| Formula | Space group | System | Theory | Remark | Computed band gap E_g [eV] |
|---|---|---|---|---|---|
| NiAuPt4Co2 | P4mm, No. 99 | - | PBEsol+DMFT | - | 0.0 |
| FeAlSn | I4mm | - | MN15-L | - | 0.0 |
| In2GeS | Fdd2, No. 43 | - | HSE | - | 0.6 |
| Mg5PbS6 | P3m1, No. 156 | - | HSE | - | 2.2 |
| Nb2Y5O12 | C2/m, No. 12 | - | GGA-PBEsol | - | 0.0 |
| Al3BAs3Sb | Amm2, No. 38 | under uniaxial strain of -3% in the [001] direction, other dimensions fixed | r²SCANh | - | 1.5 |
| ZnNaCsS2 | C2/c, No. 15 | -1.5% uniaxial strain parallel to [100] | HSE | - | 3.5 |
| KCoO2 | P63/mmc | - | DSH | - | 5.7 |
| spinel CoFe2O4 | Fd-3m | - | r²SCAN | - | 0.4 |
| CuPo | F-43m | - | TASK | - | 0.0 |
| W2S2SeTe | - | 2D sheet | WC+SOC | - | 1.1 |
| Pb2Cd3Se5 | Imm2, No. 44 | - | vdW-DF-cx | doubtful: it relaxed to a cell whose proportions differ from the given one's by over 8% | 1.4 |
| CS2 | Pbcn, No. 60 | under an applied pressure of 1 GPa | EV93 | - | 2.9 |
| WNbV10 | C2/m, No. 12 | Immm ordering | HSE | - | 0.0 |
| ScYCSe | P63mc, No. 186 | - | OFR2 | - | 0.0 |
| C12H12S4 | P21/c | at 4 GPa | HSE06+D3(BJ) | - | 1.9 |